{"formula": "LiSbO3 (01-12)", "sg": "R3c", "xc": "r2SCAN+rVV10", "remark": "may be polar", "E_surf [J/m²]": 1.75}
{"formula": "Mg3ZrCd4", "sg": "P4/mmm", "case": "(001) surface", "xc": "RPBE", "remark": "on the Mg side of (001), next to Mg", "Ea(H2(g) dissociative adsorption, RPBE) [eV]": 1.163, "RPBE energy of the H2 dissociation transition state relative to the gas-phase molecule and clean surface [eV]": 1.16, "RPBE dissociative adsorption energy of H2 (adjacent fragments) [eV]": 0.00}
{"formula": "Hf7SnO16", "sg": "P1", "case": "(101) surface", "xc": "r²SCAN", "E_surf [J/m²]": 1.26}
{"formula": "CdBe2Te3", "sg": "Cc", "xc": "r2SCAN+rVV10", "atomic volume [Å³/atom]": 26.0}
{"formula": "CsCuMnF6", "sg": "C2/c", "xc": "r²SCAN", "computed band gap [eV]": 1.07}
{"formula": "MgB9N", "sg": "R-3m", "case": "neutral Mg vacancy, magnesium chemical potential at its upper limit", "xc": "r²SCAN", "defect formation enthalpy ΔHf [eV]": 2.99}
{"formula": "CaSn4Te5 (110)", "sg": "I4/mmm", "case": "against: InP", "xc": "HSE06, as a correction to r2SCAN+rVV10", "remark": "about 0.8 eV more on a face of like energy", "IP_HSE06 [eV]": 4.05, "depth of the HSE06 conduction band minimum below the vacuum level [eV]": 3.50}
{"formula": "AgRu(SO4)2", "sg": "C2/m", "xc": "r²SCAN", "E_form [eV per atom]": -1.16}
{"formula": "β-tin Ge (100)", "sg": "I41/amd", "xc": "r2SCAN+rVV10", "E_surf [J/m²]": 0.76, "measured": "Ge (Fd-3m): surface energy 1.06 J/m² ({111} implied)"}
{"formula": "Ca2ZnAsN", "sg": "P21/m", "xc": "the study of doping limits (r2SCAN+rVV10, against HSE06's band edges)", "n-type doping limit below the conduction band minimum [eV]": 0.091, "VBM-referenced Fermi energy at the hole-doping limit [eV]": -0.63}
{"formula": "NiZr12Sn3O32", "sg": "I-42m", "xc": "r²SCAN", "E_form [eV per atom]": -3.13}
{"formula": "SmMnSbO", "sg": "P4/nmm", "xc": "r²SCAN", "remark": "4f moments left out", "net magnetization [μB per atom]": 0.00}